compound  space group  method  range-separation parameter [Å⁻¹]
Ta$_{4}$Sr$_{3}$O$_{12}$F$_{2}$  R$\bar{3}$m, #166  a fit to the RPA's screening (on r²SCAN's bands)  1.34